Calculated properties

Compound, Space group, Case, Functional, Result
LuPd₂Ag₂, No. 12, spin-orbit: if heavy, "the Boltzmann equation for a metal (on r2SCAN's electron-phonon coupling, with PBEsol's spin-orbit correction)", "phonon-limited electrical resistivity at room temperature (r2SCAN, including any spin-orbit correction) 10.45 μΩ·cm; lowest principal resistivity ρ_min at room temperature (phonon scattering only) 9.98 μΩ·cm; ρ_max/ρ_min over crystal directions 1.15; r2SCAN electron mean free path at room temperature, including any spin-orbit correction 12.9 nm; electron Drude lifetime τD at room temperature from r2SCAN, with spin–orbit correction if any 17.1 fs; electrical resistivity of a square nanowire 8 nm wide at room temperature (r2SCAN, with any SOC correction) 22.3 μΩ·cm"
NiCuAl₃Ge, No. 160, spin-orbit: if heavy, "phonons alone in r2SCAN, at 300 K", "phonon-limited electrical resistivity at room temperature (r2SCAN, including any spin-orbit correction) 7.11 μΩ·cm; r2SCAN electron mean free path at room temperature, including any spin-orbit correction 15.0 nm"
Zr₃B₄Se, No. 187, spin-orbit: if heavy, "phonons alone in r2SCAN, at 300 K", "phonon-limited electrical resistivity at room temperature (r2SCAN, including any spin-orbit correction) 11.94 μΩ·cm; r2SCAN electron mean free path at room temperature, including any spin-orbit correction 28.1 nm"
Nb₃Tc₂Ru₂Zn₂, No. 139, spin-orbit: if heavy, "phonons alone in r2SCAN, at 300 K", "phonon-limited electrical resistivity at room temperature (r2SCAN, including any spin-orbit correction) 19.38 μΩ·cm; r2SCAN electron mean free path at room temperature, including any spin-orbit correction 10.8 nm"
LiPdGa, No. 156, spin-orbit: if heavy, "phonons alone in r2SCAN, at 300 K", "phonon-limited electrical resistivity at room temperature (r2SCAN, including any spin-orbit correction) 21.98 μΩ·cm; r2SCAN electron mean free path at room temperature, including any spin-orbit correction 6.3 nm"
Pd7Zn3, P4/mmm, spin-orbit: if heavy, "phonons alone in r2SCAN, at 300 K", "phonon-limited electrical resistivity at room temperature (r2SCAN, including any spin-orbit correction) 3.52 μΩ·cm; r2SCAN electron mean free path at room temperature, including any spin-orbit correction 31.9 nm"
Nb₃Re₄Al₂, No. 139, spin-orbit: if heavy, "the Boltzmann equation for a metal (on r2SCAN's electron-phonon coupling, with PBEsol's spin-orbit correction)", "phonon-limited electrical resistivity at room temperature (r2SCAN, including any spin-orbit correction) 33.51 μΩ·cm; ρph(300 K) along the best-conducting direction (r2SCAN, SOC-corrected where applicable) 25.35 μΩ·cm; ρ_max/ρ_min over directions (r2SCAN, SOC-corrected where applicable) 3.70; r2SCAN electron mean free path at room temperature, including any spin-orbit correction 6.8 nm; Drude relaxation time at room temperature 13.2 fs; electrical resistivity of a square nanowire 8 nm wide at room temperature (r2SCAN, with any SOC correction) 40.8 μΩ·cm"
Sc₄AsSe₃, No. 166, spin-orbit: if heavy, "phonons alone in r2SCAN, at 300 K", "phonon-limited electrical resistivity at room temperature (r2SCAN, including any spin-orbit correction) 41.95 μΩ·cm; r2SCAN electron mean free path at room temperature, including any spin-orbit correction 5.9 nm"
SrC₃Br, No. 164, spin-orbit: if heavy, "phonons alone in r2SCAN, at 300 K", "phonon-limited electrical resistivity at room temperature (r2SCAN, including any spin-orbit correction) 13.40 μΩ·cm; r2SCAN electron mean free path at room temperature, including any spin-orbit correction 28.8 nm"
Zr₂BeSiTe, No. 187, spin-orbit: if heavy, "the Boltzmann equation for a metal (on r2SCAN's electron-phonon coupling, with PBEsol's spin-orbit correction)", "phonon-limited electrical resistivity at room temperature (r2SCAN, including any spin-orbit correction) 23.28 μΩ·cm; lowest principal resistivity ρ_min at room temperature (phonon scattering only) 22.89 μΩ·cm; ρ_max/ρ_min over crystal directions 1.05; r2SCAN electron mean free path at room temperature, including any spin-orbit correction 17.6 nm; electron Drude lifetime τD at room temperature from r2SCAN, with spin–orbit correction if any 31.8 fs; electrical resistivity of a square nanowire 8 nm wide at room temperature (r2SCAN, with any SOC correction) 56.7 μΩ·cm"
Pd₅Ag₂Au₅, No. 115, spin-orbit: if heavy, "the Boltzmann equation for a metal (on r2SCAN's electron-phonon coupling, with PBEsol's spin-orbit correction)", "phonon-limited electrical resistivity at room temperature (r2SCAN, including any spin-orbit correction) 3.93 μΩ·cm; ρph(300 K) along the best-conducting direction (r2SCAN, SOC-corrected where applicable) 3.44 μΩ·cm; ρ_max/ρ_min over directions (r2SCAN, SOC-corrected where applicable) 1.59; r2SCAN electron mean free path at room temperature, including any spin-orbit correction 56.4 nm; Drude relaxation time at room temperature 69.8 fs; electrical resistivity of a square nanowire 8 nm wide at room temperature (r2SCAN, with any SOC correction) 34.3 μΩ·cm"
ScHfB₄, No. 71, spin-orbit: if heavy, "the Boltzmann equation for a metal (on r2SCAN's electron-phonon coupling, with PBEsol's spin-orbit correction)", "phonon-limited electrical resistivity at room temperature (r2SCAN, including any spin-orbit correction) 6.92 μΩ·cm; ρph(300 K) along the best-conducting direction (r2SCAN, SOC-corrected where applicable) 6.82 μΩ·cm; ρ_max/ρ_min over directions (r2SCAN, SOC-corrected where applicable) 1.04; r2SCAN electron mean free path at room temperature, including any spin-orbit correction 20.7 nm; electron Drude lifetime τD at room temperature from r2SCAN, with spin–orbit correction if any 24.4 fs; electrical resistivity of a square nanowire 8 nm wide at room temperature (r2SCAN, with any SOC correction) 17.4 μΩ·cm"
CrB-type niobium monoboride, -, spin-orbit: if heavy, "phonons alone in r2SCAN, at 300 K", "phonon-limited electrical resistivity at room temperature (r2SCAN, including any spin-orbit correction) 9.69 μΩ·cm; r2SCAN electron mean free path at room temperature, including any spin-orbit correction 16.2 nm"
ScZr₂N₃, No. 129, spin-orbit: if heavy, "phonons alone in r2SCAN, at 300 K", "phonon-limited electrical resistivity at room temperature (r2SCAN, including any spin-orbit correction) 17.26 μΩ·cm; r2SCAN electron mean free path at room temperature, including any spin-orbit correction 6.3 nm"
Sc₄N₃, No. 12, spin-orbit: if heavy, "phonons alone in r2SCAN, at 300 K", "phonon-limited electrical resistivity at room temperature (r2SCAN, including any spin-orbit correction) 26.76 μΩ·cm; r2SCAN electron mean free path at room temperature, including any spin-orbit correction 10.5 nm"
ScZr₃Pd₄Pt₈, No. 139, spin-orbit: if heavy, "the Boltzmann equation for a metal (on r2SCAN's electron-phonon coupling, with PBEsol's spin-orbit correction)", "phonon-limited electrical resistivity at room temperature (r2SCAN, including any spin-orbit correction) 7.63 μΩ·cm; ρph(300 K) along the best-conducting direction (r2SCAN, SOC-corrected where applicable) 7.14 μΩ·cm; ρ_max/ρ_min over directions (r2SCAN, SOC-corrected where applicable) 1.24; electron mean free path at room temperature 58.1 nm; electron Drude lifetime τD at room temperature from r2SCAN, with spin–orbit correction if any 63.9 fs; electrical resistivity of a square nanowire 8 nm wide at room temperature (r2SCAN, with any SOC correction) 24.4 μΩ·cm"
Sc₃Zr₂N₅, No. 166, spin-orbit: if heavy, "phonons alone in r2SCAN, at 300 K", "phonon-limited electrical resistivity at room temperature (r2SCAN, including any spin-orbit correction) 17.26 μΩ·cm; r2SCAN electron mean free path at room temperature, including any spin-orbit correction 8.6 nm"
Sc₂SbTe, No. 123, spin-orbit: if heavy, "the Boltzmann equation for a metal (on r2SCAN's electron-phonon coupling, with PBEsol's spin-orbit correction)", "phonon-limited electrical resistivity at room temperature (r2SCAN, including any spin-orbit correction) 26.41 μΩ·cm; ρph(300 K) along the best-conducting direction (r2SCAN, SOC-corrected where applicable) 24.13 μΩ·cm; ρ_max/ρ_min over directions (r2SCAN, SOC-corrected where applicable) 1.15; r2SCAN electron mean free path at room temperature, including any spin-orbit correction 6.8 nm; Drude relaxation time at room temperature 10.9 fs; electrical resistivity of a square nanowire 8 nm wide at room temperature (r2SCAN, with any SOC correction) 35.3 μΩ·cm"
Pt₇Te₂Se₆, No. 164, spin-orbit: if heavy, "the Boltzmann equation for a metal (on r2SCAN's electron-phonon coupling, with PBEsol's spin-orbit correction)", "phonon-limited electrical resistivity at room temperature (r2SCAN, including any spin-orbit correction) 33.61 μΩ·cm; lowest principal resistivity ρ_min at room temperature (phonon scattering only) 24.16 μΩ·cm; ρ_max/ρ_min over crystal directions 6.40; r2SCAN electron mean free path at room temperature, including any spin-orbit correction 5.4 nm; electron Drude lifetime τD at room temperature from r2SCAN, with spin–orbit correction if any 10.2 fs; electrical resistivity of a square nanowire 8 nm wide at room temperature (r2SCAN, with any SOC correction) 35.0 μΩ·cm"
In₄ON₃, No. 121, spin-orbit: if heavy, "phonons alone in r2SCAN, at 300 K", "phonon-limited electrical resistivity at room temperature (r2SCAN, including any spin-orbit correction) 20.50 μΩ·cm; r2SCAN electron mean free path at room temperature, including any spin-orbit correction 16.3 nm"
Mg2PdZnGe2, P-4m2, spin-orbit: if heavy, "phonons alone in r2SCAN, at 300 K", "phonon-limited electrical resistivity at room temperature (r2SCAN, including any spin-orbit correction) 15.30 μΩ·cm; r2SCAN electron mean free path at room temperature, including any spin-orbit correction 10.0 nm"
beta-molybdenum digermanide, -, spin-orbit: if heavy, "phonons alone in r2SCAN, at 300 K", "phonon-limited electrical resistivity at room temperature (r2SCAN, including any spin-orbit correction) 27.12 μΩ·cm; r2SCAN electron mean free path at room temperature, including any spin-orbit correction 22.6 nm"
Na₅Ca₂LaN₂, No. 166, spin-orbit: if heavy, "phonons alone in r2SCAN, at 300 K", "phonon-limited electrical resistivity at room temperature (r2SCAN, including any spin-orbit correction) 6.77 μΩ·cm; r2SCAN electron mean free path at room temperature, including any spin-orbit correction 31.7 nm"
Mo₅As₄Se, No. 187, spin-orbit: if heavy, "phonons alone in r2SCAN, at 300 K", "phonon-limited electrical resistivity at room temperature (r2SCAN, including any spin-orbit correction) 16.87 μΩ·cm; r2SCAN electron mean free path at room temperature, including any spin-orbit correction 8.9 nm"